According to HSE06, LaCaNaBr6 (#143) (cell parameters taken from NaPbLaBr6) has a calculated min. direct gap of 5.169 eV.